First-principles data

According to r²SCAN+rVV10, the reaction Cl* + BuSH → SBu* + HCl (BuSH = butanethiol) on β-Si3N4(0001) with 6.0 Cl and 6.0 NH per nm² (1.50 nm² cell) has a Bader charge of the reacting Si atom at the transition state of 2.93 e, a Bader charge of the reacting Cl atom at the transition state of -0.69 e, a Bader charge of the reacting S atom at the transition state of -0.06 e and a Bader charge of the reacting H atom at the transition state of 0.05 e.
At the r2SCAN meta-GGA level, an O atom (bonded to 2 Ga and 1 Zn; 3.09 Å from the defect) at interstitial H (charge -1; as H on metal; nearest metals Ga at 1.5 Å, Zn at 2.5 Å, In at 2.6 Å, Zn at 2.9 Å and In at 3.3 Å) in amorphous InGaZnO4 quenched at 270 K/ps (remark: not checked against measurements; a learned potential made the glass; usually not the lowest form at this charge; without the cell's charged background, about 0.2 eV higher per unit of positive charge; with the core hole its sign may differ) shows an initial-state O 1s binding-energy shift (relative to its element's mean in the defect-free film) of 0.10 eV and an initial-state O 1s binding-energy shift (relative to the same atom without the defect) of 0.08 eV.